{"compound": "bare C54 TiSi2(001) surface", "system": "reaction Hf(NMe2)4 → Hf(NMe2)3* + NMe2* (Hf(NMe2)4 = tetrakis(dimethylamido)hafnium) at a full inhibitor layer of butanal (bound by butanal → C4H7O* + H*; 3.8 per nm²), less one molecule per cell,, 1.57 nm² of surface per supercell", "method": "r2SCAN+rVV10", "remark": "not checked against measurements; the inhibitors move aside, over an unknown barrier; the slab has a lower form", "reaction energy before product desorption, relative to the separated reactants [eV]": 0.63}
{"compound": "CH3CHOH* dissociation to CH3CHO* + H* at the (110) surface of tungsten", "method": "RPBE//rev-vdW-DF2", "remark": "not checked against measurements", "reaction energy for separately adsorbed reactants and products [eV]": -1.21}
{"compound": "F/NH-terminated amorphous Si3N4 (4.3 F nm⁻², 4.3 NH nm⁻²)", "system": "reaction RuO4 → RuO4* (with its Ru=O added across a bond of the surface's Si, which opens), 1.16 nm² of surface per supercell", "method": "rev-vdW-DF2//r2SCAN+rVV10", "remark": "not checked against measurements; its edge-sharing tetrahedra may be unusually reactive; one patch of a glass that a learned potential made; the slab has a lower form", "ΔEr for forming the adsorbed products from the non-interacting reactants, with the surface annealed [eV]": -0.09}
{"compound": "the reaction CCCC* → CCC* + C* on Si-terminated MnP-type RhSi(011) (axes b < a < c)", "method": "r2SCAN+rVV10//rev-vdW-DF2", "remark": "not checked against measurements", "reaction energy for separately adsorbed reactants and products [eV]": 1.29}